We ran rVV10 on Sn$_3$PtTe$_8$ (P$\bar{3}$m1) and found that its cell volume per atom is 30.9 A^3/atom.